- Ba3 Bi2 O9 Sr1 in No. 164, hole-type charge carriers: HSE06+SOC Seebeck coefficient at 600 K (doping 1e+18 per cm³) 832 μV/K, Seebeck coefficient at 600 K (doping 1e+19 per cm³) 633 μV/K, Seebeck coefficient at 600 K (doping 1e+20 per cm³) 435 μV/K, Seebeck coefficient at 600 K (doping 1e+21 per cm³) 240 μV/K
- tetragonal Ga₂AsP(001) [zincblende (100)] on an orthorhombic Bi₂TeO₆(010) substrate: r²SCAN+rVV10 with HSE06 band edges (remark: this method missed its lab check) valence offset (film less substrate) 1.61 eV, conduction offset (film less substrate) 0.44 eV
- Al3 B2 Ru4 in No. 123: r²SCAN+SOC (remark: The undoped crystal's own electrons and holes change the coefficient by 10 μV/K or more up to 10²¹ per cm³ at 300 K, up to 10²¹ at 600 K and up to 10²¹ at 900 K, and the second set's often at heavier doping and lower temperature too. Those values hang on the overlap, and on giving electrons and holes the same relaxation time. r2SCAN can close a real gap. HSE06 gives these bands no gap) undoped Seebeck coefficient (300 K) 1 μV/K, undoped Seebeck coefficient (600 K) 4 μV/K, undoped Seebeck coefficient (900 K) 8 μV/K
- As1 Ce1 Cl2 Cs2 S3 in No. 62: r²SCAN+rVV10 mean Bader charge (Cs) 0.84 e, mean Bader charge (Ce) 1.96 e, mean Bader charge (As) 0.79 e, mean Bader charge (S) -0.95 e, mean Bader charge (Cl) -0.80 e
- Br2 I2 K2 Ni1 in No. 69: HSE06 hybrid DFT calculated band gap 2.10 eV
- Au1 Gd2 Mg3 Pd2 Y1 in No. 38, 197Au nuclear gamma resonance (NGR) spectrum: r2SCAN meta-GGA quadrupole splitting (Au) 0.75 mm/s, field gradient Vzz (Au) 7.03 ×10²¹ V/m², field gradient's asymmetry (Au) 0.19
- Co1 Fr1 O2 in No. 63: r²SCAN+SOC magnetic anisotropy constant 0.048 MJ/m³, magnetic anisotropy energy 0.028 meV per magnetic atom
- Cs3 Ge2 H4 in No. 15: r²SCAN+rVV10 nearest neighbours (Ge–H) 1.61 Å, nearest neighbours (Cs–H) 2.96 Å